First-principles data

crystal; symmetry; case; method; remark; conduction band minimum below the vacuum level [eV]; measured
monoclinic Al2Si2O7; P2_1/c; (0 1 0) surface plane, 14.0 Å thick film; N12-SX; -; 2.58; -
tetragonal NaBaAgSnSe4; I-4; (1 0 0) surface plane, 14.8 Å thick film; optB88-vdW; -; 4.51; -
CuC3NH4I; -; neutral missing nitrogen atom in a sheet, 40-site supercell; HISS; doubtful; 4.37; -
Cs2KI3; P-3m1; (11-20) surface, 10.5 Å film; r2SCAN; -; 1.28; -
trigonal BaGaSnH; P3m1; (11-20) surface plane, 4.5 Å thick film; HSE06; -; 3.08; -
triclinic CuWO4; -; (1 1 0) surface plane, 3.4 Å thick film; HSE06; not the ground state; 4.96; -
barite-type KBF4; -; (1 0 0) surface plane, 8.6 Å thick film; r2SCAN; -; 0.41; -
orthorhombic InGa4PAs4; Imm2; (0 1 0) surface plane, 6.0 Å thick film; HSE06; -; 4.60; -
Zn5SSe2Te2; Cm; (010) surface, 6.1 Å film; HISS; doubtful: the step to a band edge, which was taken from another method's bands, may not hold here; 3.31; -
BaZnOS; Pca21; (100) surface, 15.6 Å film; vdW-DF3-opt1; -; 2.67; -
SrNiF4; -; (010) film, about 7 Å thick (on the ordered crystal's own axes), with Br for the outermost F; PBEsol; -; 5.79; -
tetragonal LaOAt; P4/nmm; two-dimensional crystal, number of layers: 2; mTASK; -; 1.70; -
tetragonal NaAlSe2; I-42d; (1 1 0) surface plane, 7.0 Å thick film; revTPSS; -; 2.58; -
tetragonal Rb2TeCl6; I4/m; (1 0 1) surface plane, 5.9 Å thick film; PBEsol; -; 3.46; -
orthorhombic RhAsS; Pca2_1; (0 1 0) surface plane, 17.3 Å thick film; HISS; -; 4.51; -
rhombohedral KOsF6; R-3; (11-20) surface plane, 3.8 Å thick film; PBEsol; -; 5.51; -
hexagonal PbSe; P6_3/mmc; (10-10) surface plane, 14.6 Å thick film; HSE12+SOC; -; 4.31; PbSe (Fm-3m): electron affinity 4.2 eV
KBiSSe; R3m; (11-20) surface, 8.3 Å film; r2SCAN; -; 2.38; -
ReOF2; -; bismuth substitutional on rhenium in a sheet, 1/8 substitution; r2SCAN+rVV10; doubtful; 6.81; -
SnS; P4/nmm; (001) surface, 5.7 Å film; MVS; -; 3.00; SnS (Pnma): electron affinity 3.65 eV (single crystal, 300 K, XPS and IPES)
monoclinic Bi2STeI2; Pm; two-dimensional crystal, layer count 1; r2SCAN+D3(BJ); doubtful; 4.59; -
ZnSe; Pmmn; (010) surface, 18.4 Å film; PBEsol+D3; -; 4.18; ZnSe (F-43m): electron affinity 3.9 eV
okayamalite (Ca2B2SiO7); -; (1 0 0) surface plane, 10.6 Å thick film; r2SCAN; -; 0.87; -
BaCaSn; -; (001)-oriented film, film thickness ~10 Å; r2SCAN; -; 1.91; -
PoHgSe2; C2/m; sheet, 3 layers; HSE06+D3; -; 4.17; -
CaI2; -; bromine substitutional on iodine in a sheet, 1/24 substitution; TM; -; 2.75; -
monoclinic In2S3; Cm; two-dimensional crystal, number of layers: 3; mTASK; doubtful; 4.43; -
B4PAsSb2; R3m; (11-20) surface, 7.0 Å film; vdW-DF2; -; 4.83; -
BaRhBiO6; P312; (11-20) surface, 5.4 Å film; BEEF-vdW; -; 5.93; -
Rb2PBr5; -; (100)-oriented film, thickness ≈ 12 Å, indices referred to the ordered cell, I substituted for the outermost Br; PBEsol; -; 3.67; -
monoclinic Hf2ZrTiS8; Pm; two-dimensional crystal, number of layers: 2; r2SCAN+D3(BJ); -; 5.62; -
monoclinic LiBaGaP2; C2/m; (1 0 0) surface plane, 10.8 Å thick film; HISS+SOC; -; 2.41; -